Calculated properties

NdAuAl (Pnma, orthorhombic) by r2SCAN => bulk modulus 89 GPa
Pb3(IO3)2Cl4 (C2/c, monoclinic) by r2SCAN => bulk modulus 28 GPa